DFT results

3C-SiC(110)–Nb3Ga2 interface; r2SCAN meta-GGA; interface energy: 2.60 J/m²